indium gallium aluminum nitride (InGa₃Al₂N₆) (No. 21), (001)-plane biaxial strain: -2% by DFT (PBEsol) => lowest optical phonon at the zone centre (negative if imaginary) 146.6 cm⁻¹, mean electronic relative permittivity 5.735, long-wavelength refractive index (mean over directions) 2.395
HgCdGe₂P₃As (No. 1) by PET-OMat-S (machine-learned potential) => lowest optical phonon at the zone centre (negative if imaginary) 41.42 cm⁻¹
intermetallic IrAlCoCu (No. 156) by SevenNet-l3i5 (machine-learned potential) => lowest optical phonon at the zone centre (negative if imaginary) 65.30 cm⁻¹
intermetallic Ti₂NbMn₃ (No. 123) by PET-OMat-S (machine-learned potential) => lowest optical phonon at the zone centre (negative if imaginary) 96.18 cm⁻¹
C₆F₈O₄ (No. 2), under 3 GPa by HSE06+D3(BJ) => lowest optical phonon at the zone centre (negative if imaginary) 64.45 cm⁻¹
gray arsenic, (0001)-plane biaxial strain: +2.4% by rev-vdW-DF2 => lowest optical phonon at the zone centre (negative if imaginary) 145.8 cm⁻¹
intermetallic Nb₂MoRu₄Ag (No. 123) by MACE-MPA-0 (machine-learned potential) (remark: doubtful: it relaxed to a cell whose proportions differ from the given one's by over 8%) => lowest optical phonon at the zone centre (negative if imaginary) 85.40 cm⁻¹
PdSrAs₂O₆ (No. 160) by MACE-MPA-0 (machine-learned potential) => lowest optical phonon at the zone centre (negative if imaginary) 53.02 cm⁻¹
strontium calcium indium arsenide (Sr₂CaIn₂As₄) (No. 12) by PET-MAD-S 1.6 (machine-learned potential) => lowest optical phonon at the zone centre (negative if imaginary) 57.41 cm⁻¹
intermetallic WRh₂Al (No. 123) by DFT (PBEsol) => lowest optical phonon at the zone centre (negative if imaginary) 143.6 cm⁻¹
intermetallic CaAu₅Pb₂ (No. 71) by MACE-MPA-0 (machine-learned potential) => lowest optical phonon at the zone centre (negative if imaginary) 34.47 cm⁻¹
HgCdSeTe (R3m), on the lattice of HgMgSeTe by r2SCAN meta-GGA => lowest optical phonon at the zone centre (negative if imaginary) 19.06 cm⁻¹
barium metaphosphate (No. 15) by SevenNet-0 (machine-learned potential) => lowest optical phonon at the zone centre (negative if imaginary) 66.91 cm⁻¹
tantalum ruthenium silicide (Ta₂RuSi₂) (No. 127) by PET-OMat-S (machine-learned potential) => lowest optical phonon at the zone centre (negative if imaginary) 105.2 cm⁻¹
Co6PdNi (Pmm2) by EAM (force field) => lowest optical phonon at the zone centre (negative if imaginary) 79.38 cm⁻¹
Mg4CdHgS6 (P2/m) by DFT (PBEsol) => lowest optical phonon at the zone centre (negative if imaginary) 53.04 cm⁻¹